Calculated properties

| Crystal | Case | Functional | Remark | Result |
|---|---|---|---|---|
| thermal ALD of Ir on Ir(211) from Ir(CH2CHCHCH2)Cp, then N2H4 | doses: 10 Pa for 2 s then 100 Pa for 10 s, with 5 s purges | a mean-field microkinetic model on optB88-vdW//rev-vdW-DF2 (worse than guessing on published processes) | this model missed its lab check; every site acts as a step edge in the model; the precursor already loosens a ligand as it lands; the model has no sink for the precursor's carbon, so any that stays limits growth; self-limited growth, with solid C favoured | net Ir loading per cycle at T = 100 °C 0.23 atoms/nm² |
| thermally activated ALD of IrSi using Ir(CH2CHCH2)(CO)3/SiH2Cl2 cycles on IrSi(011) terminated by silicon (cell edges b < a < c) | doses: 10 Pa for 2 s then 100 Pa for 10 s, with 5 s purges | a mean-field microkinetic model on RPBE//rev-vdW-DF2 (worse than guessing on published processes) | this model missed its lab check; growth from the precursor alone may be false; the model has no sink for the precursor's carbon, so any that stays limits growth; no growth of IrSi; that may be false, as this functional puts deposition too far uphill | net Ir loading per cycle at T = 100 °C 0.00 atoms/nm²; net Si loading per cycle at T = 100 °C 0.00 atoms/nm² |